At the r²SCAN with semicore states level, an O atom (bonded to 3 Ga at 1.82 to 1.98 Å) (the higher in coupling of 2 such) in amorphous Ga-Zn oxide (Ga:Zn = 5:1) (defect-free, quenched sample 6) (remark: such values missed their lab check; a learned potential made the glass) shows a ¹⁷O quadrupolar coupling constant C_Q of 5.83 MHz. At the LAK on r²SCAN geometries level, an O atom (bonded to 2 In and 1 Ga; 2.66 Å from the defect) at interstitial H (charge -1; as H on metal; nearest metals Ga at 1.6 Å, In at 1.9 Å, Ga at 2.9 Å, Ga at 3.3 Å and In at 3.6 Å) in indium gallium oxide (amorphous, 1 In per 2 Ga) (remark: such values missed their lab check; a learned potential made the glass; usually not the lowest form at this charge) shows a ¹⁷O quadrupolar coupling constant C_Q of 3.30 MHz. At the LAK on r²SCAN geometries level, an O atom (of a hydroxyl; neighbours Ga at 1.94 Å (which has 4 O), Zn at 2.04 Å (4 O), Zn at 2.18 Å (2 O); H at 1.005 Å; 1.01 Å from the defect) at interstitial H (charge -1; as a hydroxyl; nearest metals Ga at 2.5 Å, Zn at 2.6 Å, Zn at 2.7 Å, Zn at 2.8 Å and Ga at 2.8 Å) in gallium zinc oxide (amorphous, 1 Ga per 2 Zn) (remark: such values missed their lab check; a learned potential made the glass; metals trap two of the electrons, and in HSE06 such forms are almost never as stable as charge +1) shows a ¹⁷O quadrupolar coupling constant C_Q of -4.23 MHz and a η (EFG) of 0.35. At the r²SCAN with semicore states level, an O atom (bonded to 1 In and 3 Zn at 1.91 to 2.08 Å) in indium zinc oxide (amorphous, 1 In per 2 Zn) (pristine, quenched model 3) (remark: such values missed their lab check; a learned potential made the glass) shows a ¹⁷O quadrupolar coupling constant C_Q of 2.82 MHz. At the r²SCAN level, an O atom (neighbours Ga at 1.80 Å (which has 4 O), In at 2.04 Å (5 O), In at 2.13 Å (4 O); 2.54 Å from the defect) at interstitial H (charge -1; as H on metal; nearest metals Zn at 1.8 Å, In at 1.9 Å, Ga at 2.6 Å, Ga at 3.0 Å and In at 3.0 Å) in amorphous oxide with a metal composition of In:Ga:Zn = 3:2:1 (remark: such values missed their lab check; a learned potential made the glass; usually not the lowest form at this charge) shows a ¹⁷O quadrupolar coupling constant C_Q of 4.73 MHz and a η (EFG) of 0.39. According to r²SCAN, an O atom (bonded to 1 In, 1 Ga and 2 Zn; to 1 In, 1 Ga and 1 Zn without the defect; 2.96 Å from the defect) at an O vacancy holding two H (charge +2; as one H on metal and a hydroxyl; the missing O was bonded to 1 Ga and 2 Zn; nearest metals Ga at 1.9 Å, Zn at 2.0 Å, Zn at 2.5 Å, Ga at 3.3 Å and Zn at 3.4 Å) in amorphous In-Ga-Zn oxide (In:Ga:Zn = 1:1:2) (remark: such values missed their lab check; a learned potential made the glass) has a ¹⁷O quadrupolar coupling constant C_Q of 4.09 MHz and a η (EFG) of 0.43. At the LAK on r²SCAN geometries level, an O atom (bonded to 1 In and 2 Ga; 3.67 Å from the defect) at an O vacancy holding one H (charge +1; as H on metal; the missing O was bonded to 3 Ga; nearest metals Ga at 2.0 Å, Ga at 2.1 Å, Ga at 2.2 Å, In at 3.5 Å and In at 3.7 Å) in indium gallium oxide (amorphous, 1 In per 5 Ga) (remark: such values missed their lab check; a learned potential made the glass) shows a ¹⁷O quadrupolar coupling constant C_Q of 4.99 MHz. According to HSE06 on r²SCAN geometries, an O atom (bonded to 2 Ga and 2 Zn; 3.64 Å from the defect) at an O vacancy (charge +2; the missing O was bonded to 1 In and 3 Ga; nearest metals Ga at 2.1 Å, Ga at 2.2 Å, Ga at 2.3 Å, In at 2.5 Å and Ga at 3.1 Å) in amorphous oxide with a metal composition of In:Ga:Zn = 1:4:1 (remark: such values missed their lab check; a learned potential made the glass; includes a lasting rearrangement of the glass) has a ¹⁷O quadrupolar coupling constant C_Q of -2.49 MHz. At the LAK on r²SCAN geometries level, an O atom (bonded to 1 In, 1 Ga and 1 Zn at 1.77 to 2.18 Å) in amorphous In-Ga-Zn oxide (In:Ga:Zn = 1:3:6) (defect-free, quenched sample 6) (remark: such values missed their lab check; a learned potential made the glass) shows a ¹⁷O quadrupolar coupling constant C_Q of 4.42 MHz. According to HSE06 on r²SCAN geometries, an O atom (bonded to 2 In and 1 Ga; 2.63 Å from the defect) at an O vacancy holding one H (charge -1; as H on metal; the missing O was bonded to 4 In; nearest metals In at 2.0 Å, In at 2.2 Å, In at 2.4 Å, In at 2.6 Å and Ga at 3.4 Å) in indium gallium oxide (amorphous, 2 In per 1 Ga) (remark: such values missed their lab check; a learned potential made the glass; it may ionize in a larger cell; metals trap two of the electrons, and in HSE06 such forms are almost never as stable as charge +1; includes a lasting rearrangement of the glass) has a ¹⁷O quadrupolar coupling constant C_Q of 4.75 MHz. According to LAK on r²SCAN geometries, an O atom (bonded to 3 In and 1 Ga; 3.49 Å from the defect) at interstitial H (charge -1; as a hydroxyl; nearest metals Ga at 2.3 Å, Ga at 2.6 Å, In at 2.6 Å, Ga at 2.6 Å and In at 2.7 Å) in indium gallium oxide (amorphous, 1 In per 1 Ga) (remark: such values missed their lab check; a learned potential made the glass; metals trap two of the electrons, and in HSE06 such forms are almost never as stable as charge +1; includes a lasting rearrangement of the glass) has a ¹⁷O quadrupolar coupling constant C_Q of 1.86 MHz. According to HSE06 on r²SCAN geometries, an O atom (bonded to 2 Ga and 1 Zn; 2.90 Å from the defect) at an O vacancy holding one H (charge +1; as H on metal; the missing O was bonded to 3 Ga; nearest metals Ga at 1.6 Å, Ga at 2.2 Å, Ga at 2.7 Å, Zn at 3.2 Å and Ga at 3.5 Å) in gallium zinc oxide (amorphous, 2 Ga per 1 Zn) (remark: such values missed their lab check; a learned potential made the glass) has a ¹⁷O quadrupolar coupling constant C_Q of 4.64 MHz. At the r²SCAN level, an O atom (bonded to 2 In and 2 Zn; to 1 In and 3 Zn without the defect; 3.52 Å from the defect) at an O vacancy holding two H (charge +2; as one H on metal and a hydroxyl; the missing O was bonded to 1 Ga and 3 Zn; nearest metals Zn at 1.9 Å, Zn at 2.0 Å, Zn at 2.3 Å, Ga at 3.1 Å and Zn at 3.4 Å) in amorphous oxide with a metal composition of In:Ga:Zn = 2:1:3 (remark: such values missed their lab check; a learned potential made the glass) shows a ¹⁷O quadrupolar coupling constant C_Q of 2.01 MHz and a η (EFG) of 0.46. At the LAK on r²SCAN geometries level, an O atom (bonded to 2 In and 1 Ga at 1.83 to 2.15 Å) in indium gallium oxide (amorphous, 3 In per 1 Ga) (pristine, quenched model 8) (remark: such values missed their lab check; a learned potential made the glass) shows a ¹⁷O quadrupolar coupling constant C_Q of 5.48 MHz. At the LAK on r²SCAN geometries level, an O atom (bonded to 1 Ga and 3 Zn; 3.34 Å from the defect) at an O vacancy (charge 0; the missing O was bonded to 4 Zn; nearest metals Zn at 1.5 Å, Zn at 1.8 Å, Zn at 1.9 Å, Zn at 2.5 Å and Zn at 3.3 Å) in gallium zinc oxide (amorphous, 1 Ga per 5 Zn) (remark: such values missed their lab check; a learned potential made the glass) shows a ¹⁷O quadrupolar coupling constant C_Q of -4.41 MHz. According to LAK on r²SCAN geometries, an O atom (bonded to 2 In and 1 Ga; 3.42 Å from the defect) at interstitial H (charge -1; as a hydroxyl; nearest metals Ga at 2.4 Å, Ga at 2.8 Å, Zn at 2.8 Å, In at 2.9 Å and In at 3.1 Å) in amorphous oxide with a metal composition of In:Ga:Zn = 2:3:1 (remark: such values missed their lab check; a learned potential made the glass; it may ionize in a larger cell; metals trap two of the electrons, and in HSE06 such forms are almost never as stable as charge +1; includes a lasting rearrangement of the glass) has a ¹⁷O quadrupolar coupling constant C_Q of 4.52 MHz. According to HSE06 on r²SCAN geometries, an O atom (bonded to 3 Ga; 3.54 Å from the defect) at an O vacancy (charge +2; the missing O was bonded to 2 Ga and 1 Zn; nearest metals Ga at 1.8 Å, Zn at 2.5 Å, Ga at 2.6 Å, Ga at 2.7 Å and Ga at 3.4 Å) in gallium zinc oxide (amorphous, 1 Ga per 1 Zn) (remark: such values missed their lab check; a learned potential made the glass; includes a lasting rearrangement of the glass) has a ¹⁷O quadrupolar coupling constant C_Q of 5.32 MHz. At the r²SCAN level, an O atom (bonded to 1 In and 2 Ga; 2.65 Å from the defect) at interstitial H (charge -1; as a hydroxyl; nearest metals Zn at 2.6 Å, Ga at 2.7 Å, In at 2.7 Å, In at 2.7 Å and Zn at 3.1 Å) in amorphous In-Ga-Zn oxide (In:Ga:Zn = 2:1:1) (remark: such values missed their lab check; a learned potential made the glass; it may ionize in a larger cell; metals trap two of the electrons, and in HSE06 such forms are almost never as stable as charge +1) shows a ¹⁷O quadrupolar coupling constant C_Q of 5.79 MHz and a η (EFG) of 0.28. According to HSE06 on r²SCAN geometries, an O atom (bonded to 1 In and 3 Zn; 3.87 Å from the defect) at interstitial H (charge +1; as a hydroxyl; nearest metals Zn at 2.4 Å, Zn at 2.5 Å, Zn at 2.7 Å, In at 2.8 Å and Zn at 3.0 Å) in amorphous In-Zn oxide (In:Zn = 1:3) (remark: such values missed their lab check; a learned potential made the glass) has a ¹⁷O quadrupolar coupling constant C_Q of 0.74 MHz. According to r²SCAN with semicore states, an O atom (bonded to 4 In at 2.13 to 2.30 Å) in amorphous oxide with a metal composition of In:Ga:Zn = 10:1:1 (pristine, quenched model 6) (remark: such values missed their lab check; a learned potential made the glass) has a ¹⁷O quadrupolar coupling constant C_Q of -1.27 MHz. According to LAK on r²SCAN geometries, an O atom (bonded to 3 In; 2.88 Å from the defect) at an O vacancy with one H 2.5 Å away (charge -1; as H on metal; the missing O was bonded to 4 In; the metals nearest to the vacant site are In at 1.9 Å, In at 2.0 Å, In at 2.0 Å, In at 2.4 Å and In at 3.7 Å) in amorphous In-Ga-Zn oxide (In:Ga:Zn = 4:1:1) (remark: such values missed their lab check; a learned potential made the glass; the structure isn't a minimum in HSE06; it may ionize in a larger cell; metals trap two of the electrons, and in HSE06 such forms are almost never as stable as charge +1; includes a lasting rearrangement of the glass) has a ¹⁷O quadrupolar coupling constant C_Q of 5.12 MHz. According to HSE06 on r²SCAN geometries, an O atom (bonded to 3 Ga; 3.11 Å from the defect) at interstitial H (charge -1; as a hydroxyl; nearest metals Ga at 2.5 Å, Ga at 2.5 Å, Ga at 2.8 Å, Ga at 2.9 Å and Ga at 3.1 Å) in Ga2O3 with an amorphous structure (remark: such values missed their lab check; a learned potential made the glass; metals trap two of the electrons) has a ¹⁷O quadrupolar coupling constant C_Q of 5.31 MHz. According to r²SCAN, an O atom (bonded to 2 In and 1 Zn; 3.66 Å from the defect) at an O vacancy with one H 3.6 Å away (charge -1; as H on metal; the missing O was bonded to 2 In and 1 Ga; the metals nearest to the vacant site are Zn at 1.5 Å, In at 1.9 Å, Zn at 2.1 Å, Zn at 2.6 Å and Ga at 3.0 Å) in amorphous InGaZnO4 (cooled at 270 K/ps) (remark: such values missed their lab check; a learned potential made the glass; metals trap two of the electrons, and in HSE06 such forms are almost never as stable as charge +1; includes a lasting rearrangement of the glass) has a ¹⁷O quadrupolar coupling constant C_Q of 4.99 MHz and a η (EFG) of 0.48. According to LAK on r²SCAN geometries, an O atom (bonded to 1 In and 2 Zn at 1.91 to 2.07 Å) in amorphous oxide with a metal composition of In:Ga:Zn = 2:1:2 (pristine, quenched model 7) (remark: such values missed their lab check; a learned potential made the glass) has a ¹⁷O quadrupolar coupling constant C_Q of 4.67 MHz. According to r²SCAN with semicore states, an O atom (bonded to 3 In at 2.04 to 2.20 Å) in amorphous In-Zn oxide (In:Zn = 5:1) (defect-free, quenched sample 5) (remark: such values missed their lab check; a learned potential made the glass) has a ¹⁷O quadrupolar coupling constant C_Q of 2.94 MHz. According to r²SCAN, an O atom (bonded to 4 Zn; 3.86 Å from the defect) at an O vacancy with one H 3.5 Å away (charge -1; as H on metal; the missing O was bonded to 1 In and 3 Zn; the metals nearest to the vacant site are In at 1.6 Å, Zn at 1.9 Å, Zn at 2.6 Å, Zn at 2.6 Å and Zn at 3.0 Å) in indium zinc oxide (amorphous, 1 In per 5 Zn) (remark: such values missed their lab check; a learned potential made the glass; metals trap two of the electrons, and in HSE06 such forms are almost never as stable as charge +1; includes a lasting rearrangement of the glass) has a ¹⁷O quadrupolar coupling constant C_Q of 1.39 MHz and a η (EFG) of 0.58. At the LAK on r²SCAN geometries level, an O atom (bonded to 2 In and 2 Zn at 1.90 to 2.46 Å) in indium zinc oxide (amorphous, 2 In per 1 Zn) (pristine, quenched model 8) (remark: such values missed their lab check; a learned potential made the glass) shows a ¹⁷O quadrupolar coupling constant C_Q of 3.02 MHz. According to r²SCAN with semicore states, an O atom (bonded to 1 In, 1 Ga and 1 Zn at 1.81 to 2.13 Å) in amorphous oxide with a metal composition of In:Ga:Zn = 1:2:1 (pristine, quenched model 6) (remark: such values missed their lab check; a learned potential made the glass) has a ¹⁷O quadrupolar coupling constant C_Q of 3.80 MHz.